aqueous [Bi(NH3)2(OH)(H2O)3]²⁺ (roughly octahedral, singlet) was studied in B3LYP-D4/C-PCM with no outer waters, where its shortest bond length from Bi to ammonia equals 2.377 Å, its longest bond length from Bi to ammonia equals 2.406 Å, its bismuth–hydroxide bond length equals 2.150 Å, its shortest bond distance between bismuth and an aqua ligand equals 2.641 Å and its longest Bi–OH2 bond length equals 2.763 Å.
Within B3LYP-D4/C-PCM with no outer waters, the aqueous species Bi(NH3)3(H2O)3³⁺ (roughly octahedral, singlet) is found to have a shortest bond length from Bi to ammonia of 2.384 Å, a longest bond length from Bi to ammonia of 2.389 Å, a shortest bond distance between bismuth and an aqua ligand of 2.599 Å and a longest Bi–OH2 bond length of 2.613 Å.